Simulation summary

antipolar orthorhombic (Pbca) HfO2 doped with 6.25 cat.% Ca, charge-compensated by oxygen vacancies on 3.12% of the O sites, in-plane lattice fixed to the polar phase's (001) plane at +2% biaxial strain, most stable orientation of this phase, one Hf30Ca2O62 special quasirandom structure / r²SCAN+rVV10 (remark: not checked against measurements) / calculated band gap (counting any defect levels) 4.18 eV
monolayer HfS2 on a polar monolayer of CuBiP2S6, √3×√3 on 1×1 cells, rotated by 30°, the polar layer strained to fit, the polar layer's dipole away from HfS2, which lies on its side without the Cu / optB86b-vdW (remark: not checked against measurements) / calculated band gap 1.06 eV
bilayer of H-MoSeTe (Se-Mo-Te from the bottom) in AbA CaC stacking, stacking listed bottom to top, anions in uppercase / HSE06 on r²SCAN+rVV10 geometries (remark: not checked against measurements) / calculated band gap 0.98 eV
bilayer of GaSe-type GaInTe2 (Te-In-Ga-Te from the bottom) on GaSe-type GaInTe2 (Te-Ga-In-Te from the bottom) in AbbA BaaB stacking, stacking listed bottom to top, anions in uppercase / HSE06 on r²SCAN+rVV10 geometries (remark: not checked against measurements) / calculated band gap 1.59 eV
PtSSe (S-Pt-Se from the bottom) on ZrS2 bilayer with the ZrS2 layer on AbC and the PtSSe layer on BcA sites, atomic planes listed from the bottom, A/B/C for anions, layers strained to share one in-plane unit cell / optB86b-vdW (remark: not checked against measurements) / calculated band gap 0.79 eV
polar Pca2₁ ZrO2 with cation-site fractions of 3.12% Ca and 3.12% W, σ = 0, Zr30CaWO64 SQS (one configuration), homogeneous P reversal through Pbcm, O anions traversing the metal planes / HSE06 on r²SCAN+rVV10 geometries / calculated band gap (at the transition state) 3.88 eV
layered hexagonal (held flat) GaN with Be on 25% of the cation sites and Si on 25% of the cation sites, stress-free, one quasi-random Ga24Be12Si12N48 cell / DFT (LDA) (remark: the same calculation in HSE06 missed its lab check) / calculated band gap (counting any defect levels) 1.53 eV
(Sr, Sn)-codoped w-GaN with Sr on 16.7% and Sn on 16.7% of cation sites, no applied stress, one quasirandom Ga32Sr8Sn8N48 supercell, lowest-energy route found for polarity inversion of 48 f.u., path unconstrained / HSE06 on r²SCAN+rVV10 geometries / calculated band gap (at the transition state) 1.26 eV
rock salt AlN with C on 2.08% of the anion sites and O on 2.08% of the anion sites, Al48CN46O supercell, cell shape and volume relaxed to zero stress / DFT (LDA) (remark: the same calculation in HSE06 missed its lab check) / calculated band gap (counting any defect levels) 4.39 eV
perovskite-phase BaZrO3 with 2 interstitial hydrogen and 1 barium vacancy for every 8 formula units, lowest-energy config. found, stress = 0, s.g. Pmm2 / DD-PBE0 on r²SCAN+rVV10 geometries (remark: not checked against measurements) / calculated band gap 5.20 eV